| crystal | symmetry | theory | volumetric mass density [g/cm3] | energy above the convex hull of competing phases [meV atom⁻¹] | E_coh [eV per atom] | experimental value |
|---|---|---|---|---|---|---|
| beta-Li3PO4 | Pmn21 | r2SCAN | 2.51 | -151 | 5.02 | density = 2.471 g/cm³ (β, powder, X-ray density, XRD Rietveld refinement) |